Computed values

Calculations on ordered MgI$_{1.25}$Br$_{0.75}$ (Cm, no. 8) with r²SCAN+rVV10 (remark: doubtful: it includes the strain energy of another functional's geometry) yield an E$_{mix}$ (ref. MgBr$_{2}$ and MgI$_{2}$, both P-3m1) of 14.95 meV/atom.